Formula & Symmetry & Method & Bulk modulus B_0 [GPa] \\
\hline
Bi2ZnO6 & No. 162 & MACE-MPA-0 (machine-learned potential) & 107 \\